Calculated properties

DFT-HSE06 gives the (110) face of AgPdSr2 in No. 123 (7.9 Å film) a theoretical energy gap of 0.00 eV.
DFT-HSE06 predicts that SrCsBr3 in No. 161 has a theoretical energy gap of 5.73 eV.
HISS predicts that the (010) face of IrPTe in No. 29 (12.1 Å film) has a theoretical energy gap of 1.56 eV.
OFR2 predicts that Ga2GeO5 in No. 15 has a theoretical energy gap of 2.70 eV.